{"formula": "NiAgCu2Al6", "sg": "P3m1", "case": "(11-20) surface, 6.2 Å film", "xc": "DFT (PBEsol)", "vacuum work function [eV]": 4.61}